Computed values

HSE06 + spin-orbit coupling predicts that an InxGa1−xAs (x = 0.9375)/AlxGa1−xSb (x = 0.9375) heterostructure, coherently strained to (001)-oriented GaSb has an electron barrier from the first layer into the second of 1.397 eV, a hole barrier from the first layer into the second of -0.214 eV, a computed first layer's gap of 0.241 eV and a computed second layer's gap of 1.423 eV.
HSE06 + spin-orbit coupling predicts that a Zn0.25Cd0.75S0.5Se0.5/CdS heterostructure, coherently strained to (001)-oriented InP has an electron barrier from the first layer into the second of -0.086 eV, a hole barrier from the first layer into the second of 0.332 eV, a computed first layer's gap of 1.846 eV and a computed second layer's gap of 2.092 eV.